Calculations on the reaction SiHCl3(g) → SiHCl2* + Cl* (dissociative adsorption; SiHCl2 goes to the Ge atom and Cl to the Si atom) at the two atoms of one dimer (bare Ge and bare Si) on otherwise H-covered Ge(001)-2×1 (2.56 nm² cell) with rev-vdW-DF2//r2SCAN+rVV10 (remark: not checked against measurements) yield an adsorption energy before reaction (negative if bound) of -0.40 eV and a reaction energy (from the separated reactants to the product) of -1.81 eV.

With ωB97M-V//r2SCAN+rVV10 with a CCSD(T) cluster correction, we obtain for the reaction O-Si(SiCl3)Cl2* + H2O → O-Si(SiCl3)Cl(OH)* + HCl (co-reactant's ligand exchange; following O-H* + Si2Cl6 → O-Si(SiCl3)Cl2* + HCl; the grafted Si is bonded to one O of the surface; SiCl3 = trichlorosilyl) on a-SiO2 surface, OH coverage 4.1 nm⁻² (in-plane supercell area 1.45 nm²) (remark: not checked against measurements; one patch of a glass that a learned potential made) an adsorption energy before reaction (negative if bound) of -0.49 eV, a reaction energy (from the separated reactants to the separated products) of -0.28 eV, a reaction energy (from the separated reactants to the adsorbed products, before desorption) of -0.48 eV and a desorption energy of the gaseous product of 0.20 eV.

With ωB97M-V//r2SCAN+rVV10, we obtain for the etch step (*Si)3SiF + HCl(g) → (*Si)2SiClF + *SiH (HCl breaking the Si-Si back bond) on Si(111) covered by 1 ML H (one per top Si atom) (1.15 nm² slab cell) (remark: not checked against measurements) an adsorption energy before reaction (negative if bound) of -0.21 eV and a reaction energy (from the separated reactants to the product) of -0.28 eV.

Calculations on the reaction N-H* + SiH3(NiPr2) → N-SiH3* + HNiPr2 (first ligand exchange) on AlN(10-10), with one NH2 on each top Al and one H on each top N (0.93 nm² cell) with r2SCAN+rVV10 (remark: not checked against measurements) yield an adsorption energy before reaction (negative if bound) of -0.55 eV, a reaction energy (from the separated reactants to the separated products) of -0.22 eV, a reaction energy (from the separated reactants to the separated products, at the best site found) of -0.38 eV, a reaction energy (from the separated reactants to the adsorbed products, before desorption) of -0.53 eV and a desorption energy of the gaseous product of 0.31 eV.